YCoSn2 (Cmcm) was studied in r2SCAN, where its Drude plasma frequency equals 2.92 eV, its square root of the mean-square Fermi velocity equals 4.07 ×10⁵ m/s, its interconnect figure of merit ρλ equals 25.8 ×10⁻¹⁶ Ω m², its lowest plasma frequency ω_p equals 2.30 eV, its ω_p,max equals 3.47 eV and its product of resistivity and electron mean free path along the most favourable axis equals 20.5 ×10⁻¹⁶ Ω m².

Within r2SCAN+U+rVV10, Co(O2)F4 (P-1) is found to have a Drude plasma frequency of 1.30 eV, a square root of the mean-square Fermi velocity of 2.11 ×10⁵ m/s, an interconnect figure of merit ρλ of 67.8 ×10⁻¹⁶ Ω m², a lowest plasma frequency ω_p of 0.25 eV, an ω_p,max of 2.16 eV and a product of resistivity and electron mean free path along the most favourable axis of 24.7 ×10⁻¹⁶ Ω m².

Within r2SCAN, orthorhombic Y2CuGe6 (#38) is found to have a Drude plasma frequency of 3.94 eV, a square root of the mean-square Fermi velocity of 7.25 ×10⁵ m/s, an interconnect figure of merit ρλ of 24.9 ×10⁻¹⁶ Ω m², a lowest plasma frequency ω_p of 2.89 eV, an ω_p,max of 4.49 eV and a product of resistivity and electron mean free path along the most favourable axis of 20.7 ×10⁻¹⁶ Ω m².

orthorhombic CaAu2Zn10 (#69) was studied in r2SCAN, where its Drude plasma frequency equals 5.83 eV, its square root of the mean-square Fermi velocity equals 8.19 ×10⁵ m/s, its interconnect figure of merit ρλ equals 12.9 ×10⁻¹⁶ Ω m², its lowest plasma frequency ω_p equals 5.24 eV, its ω_p,max equals 6.50 eV and its product of resistivity and electron mean free path along the most favourable axis equals 11.0 ×10⁻¹⁶ Ω m².

monoclinic Ca2CeTaN4 (#10) was studied in r2SCAN, where its Drude plasma frequency equals 2.54 eV, its square root of the mean-square Fermi velocity equals 3.02 ×10⁵ m/s, its interconnect figure of merit ρλ equals 28.7 ×10⁻¹⁶ Ω m², its lowest plasma frequency ω_p equals 2.42 eV, its ω_p,max equals 2.63 eV and its product of resistivity and electron mean free path along the most favourable axis equals 27.0 ×10⁻¹⁶ Ω m².

Within r2SCAN, tetragonal Y2Sc2CBi2 (#139) is found to have a Drude plasma frequency of 2.66 eV, a square root of the mean-square Fermi velocity of 3.51 ×10⁵ m/s, an interconnect figure of merit ρλ of 26.7 ×10⁻¹⁶ Ω m², a lowest plasma frequency ω_p of 2.51 eV, an ω_p,max of 2.74 eV and a product of resistivity and electron mean free path along the most favourable axis of 26.5 ×10⁻¹⁶ Ω m².

Within r2SCAN, monoclinic La2Pd6Sb (#12) is found to have a Drude plasma frequency of 2.92 eV, a square root of the mean-square Fermi velocity of 2.86 ×10⁵ m/s, an interconnect figure of merit ρλ of 19.3 ×10⁻¹⁶ Ω m², a lowest plasma frequency ω_p of 2.61 eV, an ω_p,max of 3.25 eV and a product of resistivity and electron mean free path along the most favourable axis of 15.3 ×10⁻¹⁶ Ω m².

hexagonal Ti6PtAs2 (#189) was studied in r2SCAN, where its Drude plasma frequency equals 3.14 eV, its square root of the mean-square Fermi velocity equals 2.88 ×10⁵ m/s, its interconnect figure of merit ρλ equals 15.1 ×10⁻¹⁶ Ω m², its lowest plasma frequency ω_p equals 2.08 eV, its ω_p,max equals 4.57 eV and its product of resistivity and electron mean free path along the most favourable axis equals 7.30 ×10⁻¹⁶ Ω m².